Computed values

Formula & System & Theory & Remark & Result \\
\hline
decomposition of chemisorbed or physisorbed CH3CNCH to surface-bound CH2CNCH and H on Co/Si-terminated CoSi2(110) & - & harmonic transition-state theory on optB88-vdW//rev-vdW-DF2 & the same calculation in rev-vdW-DF2 missed its lab check on barriers & log10 kf(200 °C) in s⁻¹ 6.1; log10 kf(300 °C) in s⁻¹ 7.3; log10 kf(400 °C) in s⁻¹ 8.1; log10 of the reverse rate constant in s⁻¹ at 300 °C, per site at unit coverages 9.4 \\
W at the coincidence interface of Rh(111) with N-terminated WC-type TaN(0001) & one solute atom per 1.00 nm², matched at 16:13 surface cells, rotated by 13.9°, TaN strained by 1.5% and 1.5% & RPBE & the same calculation in r2SCAN missed its lab check; an idealized interface, with no sites tried inside the TaN; the fracture surfaces are metastable & solute-induced change in the work of separation per solute atom in the Rice-Wang model, solute on the Rh side after fracture (negative = embrittling) -0.02 eV \\